When ErH2 on 6H-SiC(000-1) is calculated with r²SCAN with HSE06 band edges (remark: this method failed its lab check; 4f levels left out), the electron barrier is 1.57 eV and the hole barrier is 1.34 eV.

We ran r²SCAN with HSE06 band edges on a Pd contact to InAlAs<sub>2</sub>(001) (remark: this method failed a lab check: a barrier's change between two contacts on one III–V crystal; this method failed a lab check: a barrier's change between two nitrides or other such compounds on Si or Ge) and found that its electron barrier is 0.60 eV and its hole barrier is 0.76 eV.

When a Ni<sub>5</sub>Ga<sub>3</sub> contact to GaN(10-10) is calculated with r²SCAN with HSE06 band edges (remark: this method failed its lab check), the electron barrier is 1.32 eV and the hole barrier is 1.83 eV.

When R-3m Bi(0001) on Fddd Ag2SO4(001) is calculated with r²SCAN+rVV10 with HSE06 band edges (remark: this method failed a lab check: a barrier's change between two metals on one substrate), the electron barrier is 1.16 eV and the hole barrier is 2.00 eV.

When Sb occupying the Si site at the junction of C49 TiSi<sub>2</sub>(131) with Si(111) (1.3×10¹⁴ per cm²) is calculated with r²SCAN (remark: an idealized interface; this method failed its lab check), the electron barrier is 0.53 eV and the hole barrier is 0.25 eV.

We ran r²SCAN with HSE06 band edges on a ZrCr<sub>2</sub> contact to 4H-SiC(000-1) (remark: this method failed its lab check) and found that its electron barrier is 1.80 eV and its hole barrier is 1.34 eV.

When Cr<sub>2</sub>AlC(0001) on hexagonal Si<sub>3</sub>N<sub>4</sub>(0001) is calculated with r²SCAN+rVV10 with HSE06 band edges (remark: this method failed a lab check: a barrier's change between two metals on one substrate), the electron barrier is 3.94 eV and the hole barrier is 1.85 eV.

When Co<sub>2</sub>FeAl(100) on ZnGa<sub>2</sub>O<sub>4</sub>(100) is calculated with r²SCAN+rVV10 with HSE06 band edges (remark: this method failed a lab check: a barrier's change between two metals on one substrate), the electron barrier is 1.14 eV and the hole barrier is 3.28 eV.

When ZrAl<sub>3</sub>(001) on CaF<sub>2</sub>(111) is calculated with r²SCAN+rVV10 with HSE06 band edges (remark: this method failed a lab check: a barrier's change between two metals on one substrate), the electron barrier is 2.48 eV and the hole barrier is 7.01 eV.

We ran r²SCAN+rVV10 with HSE06 band edges on CuAu(101) on Hf-ended SrHfO3(010) (orthorhombic perovskite structure) and found that its electron barrier is 2.93 eV.

We ran r²SCAN with HSE06 band edges on a Re contact to Ga<sub>2</sub>AsSb(110) (remark: this method failed a lab check: a barrier's change between two contacts on one III–V crystal; this method failed a lab check: a barrier's change between two nitrides or other such compounds on Si or Ge) and found that its electron barrier is 0.02 eV and its hole barrier is 0.39 eV.

When Fe(110) on ZrSiO4(100) (zircon structure) is calculated with r²SCAN+rVV10 with HSE06 band edges, the electron barrier is 1.93 eV.

When a TiPdGe contact to Ge(111) is calculated with r²SCAN with HSE06 band edges (remark: this method failed its lab check), the electron barrier is 0.67 eV and the hole barrier is -0.02 eV.

We ran r²SCAN on interstitial O at the C54-TiSi<sub>2</sub>(111)/Si(001) interface (1.12×10¹⁴ per cm²) (remark: an idealized interface; this method failed its lab check) and found that its electron barrier is 0.31 eV and its hole barrier is 0.47 eV.

We ran r²SCAN with HSE06 band edges on a HfGe<sub>2</sub> contact to InGaAs<sub>2</sub>(110) (remark: this method failed a lab check: a barrier's change between two contacts on one III–V crystal; this method failed a lab check: a barrier's change between two nitrides or other such compounds on Si or Ge) and found that its electron barrier is -0.19 eV and its hole barrier is 0.70 eV.

When Ru(0001)/ML MoS<sub>2</sub> is calculated with r²SCAN+rVV10 with HSE06 band edges (remark: this method failed a lab check: a barrier's change between two contacts, against spectra), the electron barrier is 0.649 eV and the hole barrier is 1.429 eV.

When Ni2Si on c-BN(001) is calculated with r²SCAN with HSE06 band edges (remark: this method failed its lab check), the electron barrier is 3.82 eV and the hole barrier is 1.96 eV.

When Pm-3m PrCd(110) on R3m BaTiO3(11-20) is calculated with r²SCAN+rVV10 with HSE06 band edges (remark: this method failed a lab check: a barrier's change between two metals on one substrate; 4f levels left out), the electron barrier is 0.22 eV and the hole barrier is 3.45 eV.

We ran r²SCAN with HSE06 band edges on a LaC<sub>2</sub> contact to InAs(110) (remark: this method failed its lab check) and found that its electron barrier is -0.72 eV and its hole barrier is 0.97 eV.

When a Pt<sub>2</sub>Ge contact to GaSb(100) is calculated with r²SCAN with HSE06 band edges (remark: this method failed a lab check: a barrier's change between two contacts on one III–V crystal; this method failed a lab check: a barrier's change between two nitrides or other such compounds on Si or Ge), the electron barrier is 0.42 eV and the hole barrier is 0.11 eV.

When Ag<sub>2</sub>F(01-11) on SmSI(0001) is calculated with r²SCAN+rVV10 with HSE06 band edges (remark: this method failed a lab check: a barrier's change between two metals on one substrate; 4f levels left out), the electron barrier is 0.63 eV and the hole barrier is 2.55 eV.

When La5Si3 on Si(001), with segregated Te is calculated with r²SCAN with HSE06 band edges (remark: this method failed its lab check), the electron barrier is 0.31 eV and the hole barrier is 0.81 eV.

When Ra(100) on SiO<sub>2</sub>(001) [P4<sub>1</sub>2<sub>1</sub>2] is calculated with r²SCAN+rVV10 with HSE06 band edges (remark: this method failed a lab check: a barrier's change between two metals on one substrate), the electron barrier is 1.17 eV and the hole barrier is 6.39 eV.

We ran r²SCAN+rVV10 with HSE06 band edges on tetragonal YSi<sub>2</sub>(001) on SiC(100) [F-43m] (remark: this method failed a lab check: a barrier's change between two metals on one substrate) and found that its electron barrier is 0.61 eV and its hole barrier is 1.61 eV.